First-principles data

a (001) superlattice of rutile TiO2 and HfO2 (7 and 1 cation planes in turn, stress-free, space group Pmna, the ideal rutile cell's axes a ≤ b) was studied in PBEsol (remark: not checked against measurements), where its cell length a equals 4.630 Å, its unit cell parameter b equals 4.630 Å, its c equals 2.978 Å, its cell volume divided by the number of formula units equals 31.91 Å3 and its maximum deviation of the cell angles from 90° equals 0.6 degrees.

Within r2SCAN+rVV10, polar o-HfO2 with 3.12% of the cations replaced by Be and 1.56% of the O sites left vacant as compensation ((111) layer biaxially strained by 0%, one Hf31BeO63 quasirandom cell, no configurational averaging) (remark: not checked against measurements) is found to have an a-axis lattice parameter of 5.238 Å, a b-axis lattice parameter of 5.030 Å and a lattice parameter c of 5.025 Å.

Within PBEsol, arsenic-substituted Al0.75Sc0.25N in the wurtzite structure at an anion-site concentration of 2.08% (stress-free, Al36Sc12N47As SQS supercell, one configuration) (remark: not checked against measurements) is found to have an a-axis lattice parameter of 3.247 Å and a lattice parameter c of 5.003 Å.

rutile-phase TiO2 containing 4 Sc and 4 Sb in place of Ti atoms per 8 formula units (lowest arrangement found, stress-free, space group Cmmm, the ideal rutile cell's axes a ≤ b) was studied in PBEsol (remark: not checked against measurements), where its cell length a equals 4.767 Å, its unit cell parameter b equals 4.767 Å, its c equals 3.140 Å, its cell volume divided by the number of formula units equals 35.63 Å3 and its maximum deviation of the cell angles from 90° equals 2.4 degrees.